formula & space group & case & method & remark & result \\
\hline
InGa$_5$As$_5$Sb & Pm & V$_\text{Ga}^{×}$ (site 2 of 5), 24-atom cell, from the pure elements & AM05 & doubtful: it includes the strain energy of another functional's geometry & defect formation energy 2.97 eV \\
Sr$_2$TaO$_4$ & I4/mmm & (100)-oriented surface, 6.0 Å film & r2SCAN+D3(BJ)-ATM & - & work function Φ 2.58 eV \\
Ca$_3$Ta$_3$WN$_8$ & R$\bar{3}$m & C$_\text{N}$ (6-fold site), 1 in 16 & r2SCAN & - & a 6.222 Å; lattice parameter c 16.89 Å; average distance from the dopant site to its 6 nearest neighbors 2.290 Å; lattice volume change on a per-atom basis 0.882 % \\
Cu3Au-type Pt$_3$Sn & - & Sb$_\text{Sn}$, 1 in 8 & r2SCAN & - & a 4.028 Å; average distance from the dopant site to its 12 nearest neighbors 2.852 Å; lattice volume change on a per-atom basis 0.193 % \\
RuH & Fm-3m & Mn substituting for Ru, 1 in 16 & LDA & - & density of states within about 0.4 eV of the Fermi energy 0.611 states/eV per atom; degree of spin polarisation around E$_F$ 3.06 %; total magnetization of the cell 1.869 μ_B; largest local spin magnetic moment μ$_{spin}$ 2.237 μ_B \\
Ti3Mo3Ru7 & R3m & - & r2SCAN+SOC & - & density of states within about 0.4 eV of the Fermi energy 1.174 states/eV per atom \\
CsTlCu$_2$Cl$_4$ & I222 & (010)-oriented surface, 11.9 Å film & vdW-DF2 & - & computed smallest valence-to-conduction band gap at the same k-point 3.017 eV \\
antifluorite magnesium methanide & - & - & r2SCAN50 & - & computed max. energy gap near E$_F$ 3.628 eV; computed energy separation between the highest filled and lowest empty states 3.628 eV \\
MoSeTe & Pnnm & nanosheet, 1 layer & LDA & - & VBM depth below vacuum 5.36 eV \\
Pt$_3$AuZn$_2$ & P4/mmm & V$_\text{Pt}^{×}$ (next to 4 Pt and 8 Zn), 24-atom cell, from the pure elements & SevenNet-0 (machine-learned potential) & - & defect formation energy 0.93 eV \\
MgHfNi & P$\bar{6}$2m & - & MVS & - & computed VBM–CBM gap 0.00 eV \\
In4N2PAs & P3m1 & neutral N-on-P antisite, 32-atom cell, from the pure elements & LDA & - & defect formation energy -0.10 eV \\
Rb4IrO4 & I4/m & (100) surface, 16.3 Å film & LDA & not the ground state; doubtful: it includes the strain energy of another functional's geometry & surface energy per unit area 0.68 J/m^2 \\
Pt3Bi4Te2 & P31m & - & r2SCAN & - & ΔH$_f$ -0.32 eV/atom \\
Ti2Zn5Si & Pbam & (100) surface, 13.7 Å film & HLE17 & - & density of states within about 0.2 eV of the Fermi energy 0.608 states/eV per atom \\
CoRh2S4 & Fd-3m & - & SevenNet-0 (machine-learned potential) & - & V/N 16.3 Å³/atom \\